{"formula": "(0001)-oriented α-quartz (SiO2) with surface fluorine at an areal density of 9.7 atoms/nm²", "case": "etch step (*O)SiF3 + HF(g) + H2O(g) → *OH + H2O(g) + SiF4(g) (HF breaking the last Si-O back bond, with H2O as the proton's relay; once the site has reacted with 1 HF), periodic slab with a lateral area of 1.44 nm²", "xc": "HSE06-D3(BJ)//r²SCAN+rVV10 with a CCSD(T) cluster correction", "remark": "not checked against measurements", "co-adsorption energy of the two reactant molecules (negative if bound) [eV]": -0.64, "reaction energy from separated reactants to separated products [eV]": -0.08, "final-state energy relative to the separated reactants (products still adsorbed) [eV]": -1.05, "E_des (both gaseous products together) [eV]": 0.97}